Calculated properties

HSE06 ΔSCF on r2SCAN geometries predicts that the La_Zr–Si_Zr complex in monoclinic ZrO₂ (space group P2₁/c, no. 14) (charge -1, atom: Si with 4 O at 1.63 to 1.69 Å, part of the defect) (remark: such values missed their lab check; the frozen core may make Si's shifts 10 to 20% too large) has a core-level Si 2p binding-energy shift (relative to Si on Zr's site at charge 0) of -0.41 eV. r2SCAN gives the S_As–V_Ga complex in cubic GaAs (charge 0, C3v symmetry, atom: the defect's S, with 3 Ga as neighbours) (remark: the ground state's spin is unsure; a nearby empty level may soften the modes too much; another spin is lower in r2SCAN) a single-atom (Einstein) wavenumber (stiffest axis, with all other atoms held) of 273 cm-1, a single-atom (Einstein) wavenumber (middle axis, with all other atoms held) of 272 cm-1 and a single-atom (Einstein) wavenumber (softest axis, with all other atoms held) of 187 cm-1. r2SCAN ΔSCF predicts that the C_O–Ta_Hf complex in ordered Hf₀.₅Zr₀.₅O₂ (space group Pc, no. 7) (polar orthorhombic phase, Hf and Zr in alternate (001) planes, charge +3, on the O site with 2 Hf at 2.04 to 2.13 Å and 1 Zr at 2.17 Å, atom: C with 2 O at 1.49 to 1.51 Å, 1 Ta at 2.04 Å and 1 Hf at 2.29 Å, part of the defect) (remark: such values missed their lab check) has a core-level C 1s binding-energy shift (relative to C on O's site at charge -2) of 5.97 eV, an initial-state part of the C 1s shift (relative to C on O's site at charge -2) of 5.28 eV and a final-state (screening) part of the C 1s shift (relative to C on O's site at charge -2) of 0.69 eV. r2SCAN+rVV10 predicts that wz-ZnS with a cation-site Mg concentration of 41.7% (zero stress, one Zn₂₈Mg₂₀S₄₈ special quasirandom structure (SQS)) has an effective coordination number of Zn of 4.0, a mean bond length of Zn of 2.341 Å, an effective coordination number of Mg of 4.0, a mean bond length of Mg of 2.427 Å, an effective coordination number of S of 4.0 and a mean bond length of S of 2.373 Å. PBEsol ΔSCF on r2SCAN+rVV10 geometries gives a C atom (in C3H7O; bonded to 3 H and C; C-C 1.53 Å) of reacted iPrOH (split into C3H7O (on Ga) and H (on N)) on bare GaN (101̄0) substrate (θ = 1.01 nm⁻²) (remark: not checked against measurements; other products may be lower) a core-level C 1s binding-energy shift (relative to C bonded to 3 H and C in gaseous iPrOH, a mean over 2 such atoms) of -1.37 eV. LAK on r2SCAN geometries predicts that an O atom (bonded to 2 In and 1 Ga; 3.08 Å from the defect) at an O vacancy (charge 0; the missing O was bonded to 1 In and 2 Ga; nearest metals In at 1.5 Å, Ga at 1.9 Å, In at 3.2 Å, Ga at 3.2 Å and Ga at 3.4 Å) in amorphous oxide of In and Ga in the atomic ratio 2:1 (remark: such values missed their lab check; a learned potential made the glass; includes a lasting rearrangement of the glass) has a quadrupole coupling C_Q of ¹⁷O of 4.31 MHz. PBEsol gives a 5-atom Pd cluster on bare distorted cubic TaN(100) (lowest in energy among the heaped or upright isomers) (remark: a soft, vacancy-free slab, unlike the real crystal) a shortest Pd-Pd distance within the cluster of 2.59 Å, a shortest distance to a surface N atom of 2.16 Å, a net Bader charge on the cluster of -0.97 e, a net Hirshfeld spin moment on the cluster of 0.0 μB and an adhesion energy against the free cluster frozen in this shape (positive if bound) of 9.84 eV. HSE06 gives Ir_Si in zinc-blende Si₀.₅Ge₀.₅ (an ordered alloy, charge 0, spin 1/2, about C3v symmetry, nucleus: Si with 4 Ge at 2.40 Å, 7.78 Å from the atom with the most spin, mean of 3 alike) (remark: rough, as it's sensitive to the k-mesh; the isotropic part lacks core polarization) a principal ²⁹Si hyperfine value (smallest in size) of -4.54 MHz, a principal ²⁹Si hyperfine value (middle in size) of -4.61 MHz and a principal ²⁹Si hyperfine value (largest in size) of -8.37 MHz. G0W0@ωB97X-D3(BJ)//ωB97X-D3(BJ) predicts that gaseous CoCl(OH) (name: chloro(hydroxo)cobalt) (remark: not checked against measurements) has a binding energy of occupied level 1 (counted from the highest, with levels of like energy grouped) of 10.5 eV, a binding energy of occupied level 2 (counted from the highest, with levels of like energy grouped) of 11.3 eV, a binding energy of occupied level 3 (counted from the highest, with levels of like energy grouped) of 11.6 eV, a binding energy of occupied level 4 (counted from the highest, with levels of like energy grouped) of 11.7 eV, a binding energy of occupied level 5 (counted from the highest, with levels of like energy grouped) of 11.9 eV and a binding energy of occupied level 6 (counted from the highest, with levels of like energy grouped) of 12.0 eV. r2SCAN+rVV10//rev-vdW-DF2 gives the reaction Ru(cod)(CO)3* + O* → Ru(CO)3* + cyclo[CH(O)CH2CH2CHCHCH2CH2CH]* on Ru(0001) precovered with 7.5 O per nm² (1.59 nm² cell, cod: 1,5-cyclooctadiene) (remark: the same calculation in rev-vdW-DF2 missed its lab check on clean surfaces' barriers; the barrier may be far too high, as the path may not begin at the reactant's lowest pose; the path's real top is probably higher; only an estimate, as no saddle converged; the clean surface's cell may differ in width; the clean surface's value is doubtful) an energy of the transition state less that on the clean surface, both relative to the gas of 2.02 eV. DD-r2SCAN gives Mo_In in zinc-blende InP (space group F4̄3m, no. 216) (lowest-energy structure taken separately for each charge) a relaxation volume (charge +1, Fermi level at the valence band top) of -7.1 Å³, a relaxation volume (charge +1, Fermi level at the conduction band bottom) of 7.0 Å³, a slope of the formation energy with tensile biaxial strain in the (001) plane (charge +1, Fermi level at the valence band top) of 29 meV/% and a slope of the formation energy with tensile strain under uniaxial stress along [110] (charge +1, Fermi level at the valence band top) of 14 meV/%. r2SCAN predicts that Mg migration by the interstitial mechanism in HfC (space group Fm-3m) has a Bader charge of Mg (at the transition state) of 1.53 e, a magnetic moment of Mg (at the transition state) of 0 μB, a relaxation volume (at the transition state) of 20.3 Å³, a shortest Mg-C distance (at the transition state) of 1.91 Å and a shortest Mg-Hf distance (at the transition state) of 2.19 Å. rev-vdW-DF2 gives the reaction SiH4* → SiH3* + H* on Si-terminated Mo3Si(110) precovered with 17.7 Si per nm² (1.35 nm² cell) (remark: this method missed its lab check on clean surfaces' barriers; the saddle has no imaginary mode on a rigid slab; the search may have missed a lower arrangement of the layer) an activation barrier from the adsorbed reactant of 0.73 eV and an energy of the transition state relative to the gas-phase reactant of 0.39 eV. HISS predicts that an interstitial H atom near the interface of HfO₂ with GaAs(110) (0.2 Å into the GaAs from interface 2, the lower (110) face of GaAs against HfO2, bonded to 1 O at charge +1, bonded to 2 Hf at charge -1, Fermi level at the VBM of GaAs, against H2 molecules) (remark: one site in one model; its depth differs with its charge; not checked against measurements) has a formation energy (charge -1) of 1.43 eV. harmonic transition-state theory on optB88-vdW//rev-vdW-DF2 gives the reaction TiCpCl3* + H* → TiCpCl2* + HCl* on Si-terminated TiSi(210) (axes b < c < a) (remark: the same calculation in rev-vdW-DF2 missed its lab check on barriers; only an estimate, as no saddle converged) a log10 of the forward rate constant in s⁻¹ (200 °C, per site at unit coverages) of -3.5, a log10 of the forward rate constant in s⁻¹ (300 °C, per site at unit coverages) of -0.3, a log10 of the forward rate constant in s⁻¹ (400 °C, per site at unit coverages) of 1.9 and a log10 of the backward rate constant in s⁻¹ (300 °C, per site at unit coverages) of 6.0. r2SCAN gives GaP (F-43m) with Si on 1.56% of the Ga sites (3.9×10²⁰ cm⁻³) (periodic array of neutral dopants, at the undoped r2SCAN lattice, no spin-orbit coupling) (remark: not checked against measurements; the sampled k-points may miss some valleys) a Fermi level above the conduction band edge (undoped host with as many electrons in jellium) of 0.141 eV. PBEsol ΔSCF on r2SCAN+rVV10 geometries gives an N atom (in NH; bonded to H, and to O of the surface; donating an H bond to O) of reacted atomic N (turned into NH (with H from the slab, on O)) on hydroxylated α-Al2O3(0001), with 15.3 bridging OH per nm² (coverage 0.73 per nm²) (remark: its lab check passed, but had no case like this; other products may be lower; less sure, as electrons probably drifted into a level that the hole pulls down; about the mean of a spin-split line) a core-level N 1s binding energy (from the vacuum level of the adsorbate-free surface, calibrated to one measured line) of 403.54 eV. RPBE on r2SCAN geometries gives Bi_Ni in a-Ni₆₀Nb₄₀ (average over sites) (remark: the same calculation in r2SCAN missed its lab check; a learned potential made the glass; only 1 site gave a value; sites were chosen for an easy hop of the host's atom) an activation energy of the vacancy hop relative to Ni's own (barrier difference less binding) of -0.58 eV. ωB97M-V//ωB97X-D3(BJ) gives the gas-phase protolysis MoI4 + HCl → MoClI3 + HI (remark: this method missed its lab check on activation energies; part of the path wasn't followed, so the barrier may be higher) an activation enthalpy at 298 K (from separated reactants, triplet path) of 46.0 kJ/mol. HSE06 on r2SCAN geometries predicts that the 36 Zn atoms in amorphous In-Ga-Zn oxide (In:Ga:Zn = 1:1:2) (defect-free, quenched sample 8) (remark: such values missed their lab check; a learned potential made the glass) has a mean size of the quadrupole coupling C_Q of ⁶⁷Zn (over all) of 22.3 MHz, a mean size of the quadrupole coupling C_Q of ⁶⁷Zn (over the 29 bonded to 4 O) of 22.2 MHz and a mean size of the quadrupole coupling C_Q of ⁶⁷Zn (over the 7 bonded to 5 O) of 22.7 MHz. r2SCAN+rVV10//rev-vdW-DF2 predicts that the reaction Zr(CH3O)(MeCp)2(CH3)* + H* → Zr(MeCp)2(CH3)* + CH3OH* on Si-terminated ZrSi2(021) (axes c < a < b) (remark: this method puts whole depositions too far uphill) has a reaction energy (each species adsorbed separately) of 1.02 eV. HSE06 on r2SCAN geometries predicts that an O atom (bonded to 2 In and 2 Zn at 1.93 to 2.20 Å) (the higher in coupling of 2 such) in amorphous In-Zn oxide (In:Zn = 1:1) (defect-free, quenched sample 7) (remark: such values missed their lab check; a learned potential made the glass) has a quadrupole coupling C_Q of ¹⁷O of 1.40 MHz. PBEsol on HSE06 geometries gives Na on Sr's site next to Na on Sr's site in tetragonal SrTiO3 (space group I4/mcm) (charge -1, spin 1/2, about C1 symmetry, nucleus: O with 2 Ti at 2.07 Å and 2 Sr at 2.75 to 2.79 Å, with the most spin) (remark: this charge is never the stable one; some of the distortion may be the host's own) an isotropic ¹⁷O hyperfine coupling a of -15.6 MHz, an axial ¹⁷O hyperfine coupling b (A∥ = a + 2b) of -61.3 MHz, a quadrupole coupling eQVzz/h of ¹⁷O of -6.18 MHz and a net spin on the atom (in its Voronoi cell) of 0.422 electrons. DD-r2SCAN gives the Al_Ge–Y_Ge complex in α-quartz GeO₂ (lowest-energy structure taken separately for each charge) (remark: the supercell may bias an open shell's anisotropy; not checked against measurements) a lowest principal value of the elastic dipole (positive if it expands the crystal) (charge -1, Fermi level at the valence band top) of 2.6 eV, a middle principal value of the elastic dipole (positive if it expands the crystal) (charge -1, Fermi level at the valence band top) of 5.5 eV and a highest principal value of the elastic dipole (positive if it expands the crystal) (charge -1, Fermi level at the valence band top) of 9.1 eV.